DFT results

According to r2SCAN with a full core hole, an O atom (neighbours Ga at 1.97 Å (which has 5 O), Zn at 2.11 Å (5 O), In at 2.16 Å (5 O), In at 2.33 Å (4 O); 3.54 Å from the defect) at an O vacancy (charge 0; the missing O was bonded to 2 In, 1 Ga and 1 Zn; nearest metals In at 1.9 Å, Zn at 2.0 Å, Ga at 2.0 Å, In at 2.1 Å and Zn at 3.3 Å) in InGaZnO₄ in the amorphous state (broadening = 1 eV, energy calibrated to expt. ZnO peak) (remark: not checked against measurements; a learned potential made the glass) has a cross section at the 1st of 3 maxima in the O K-edge NEXAFS spectrum of 1.29 Mb, an O K-edge XANES peak height (absolute cross section, 2nd of 3 peaks) of 0.49 Mb and a photoabsorption cross-section σ at the 3rd of 3 O K-edge peaks of 0.44 Mb.